First-principles data

According to r2SCAN, PbAu2BaTe4 (#23) has a V/N of 35.8 Å³/atom.
At the HSE06+D3(BJ) level, ordered ScSi0.5Ge0.5Se3 (#146) (-4.5% (0001) biaxial strain) shows a V/N of 21.7 Å³/atom.
At the PBEsol level, ordered Si0.5Ge0.125Sn0.375 (#25) (pressurized to 1 GPa) shows a V/N of 24.9 Å³/atom.
According to PBEsol, Ta8Al (I4/mmm) (+1% biaxial strain in the (001) plane) has a V/N of 17.6 Å³/atom.
According to HISS, ZnIrBa2N (#123) (uniaxially strained by -2% along [110]) has a V/N of 25.2 Å³/atom.
At the HSE06 level, AlV3Nb2 (#166) (-1.2% (11-20) biaxial strain) shows a V/N of 14.9 Å³/atom.
According to HSE12s+SOC, TlNbO4 (P2/c) has a V/N of 12.5 Å³/atom.
At the AM05 level, InCd2LiTe4 (#121) shows a V/N of 33.9 Å³/atom.
According to HSE06, ZnCuBa2 (#160) has a V/N of 39.2 Å³/atom.
At the optB88-vdW level, MgGeSe2 (#166) shows a V/N of 22.7 Å³/atom.
According to HSE06, ordered In0.75Ga0.25As0.25P0.75 (#6) has a V/N of 24.9 Å³/atom.
At the r2SCAN level, AlCuNiZr (#164) shows a V/N of 14.9 Å³/atom.
At the SevenNet-0 (machine-learned potential) level, Sb3GaP4 (#6) shows a V/N of 27.9 Å³/atom.
According to HSE06, CdAuCs2I (#129) (pressurized to 4 GPa) has a V/N of 35.6 Å³/atom.
According to HSE06, Hf4ZnGaC2 (P-6m2) has a V/N of 16.5 Å³/atom.
At the LDA level, CaC6 (#166) shows a V/N of 10.0 Å³/atom.
At the SevenNet-l3i5 (machine-learned potential) level, NaCO3 (#167) shows a V/N of 13.5 Å³/atom.
According to vdW-DF, CdCaO2 (#123) has a V/N of 14.4 Å³/atom.
At the LDA level, TiIrAl5 (P4/mmm) shows a V/N of 15.7 Å³/atom.
According to PBEsol, In3PAsBi (#44) has a V/N of 30.1 Å³/atom.
According to PET-OMAD-S (machine-learned potential), In2B2AsSb3 (#115) has a V/N of 23.9 Å³/atom.
At the GAM level, ordered Mg0.2Hg0.8Se0.2Te0.8 (#160) shows a V/N of 37.3 Å³/atom.
According to PBEsol, ordered Sc0.5In0.5N (#160) has a V/N of 14.8 Å³/atom.
At the HSE06 level, B4As3N (#215) shows a V/N of 11.4 Å³/atom.